- amorphous InGaZnO4 of low density (5.24 g/cm³), Ga atom (bonded to 4 O at 1.76 to 2.08 Å), defect-free, quenched sample 3: LAK on r2SCAN geometries (remark: such values missed their lab check; a learned potential made the glass) NQCC C_Q for Ga-71 37.3 MHz
- gas-phase reaction MoFCl5 → MoCl5 + F: a collision-limit estimate on CCSD(T)//PBE0-D3(BJ) (remark: not checked against measurements) log10(k∞,max/s⁻¹) at 200 °C -11.1, log10(k∞,max/s⁻¹) at 300 °C -6.1, log10(k∞,max/s⁻¹) at 400 °C -2.6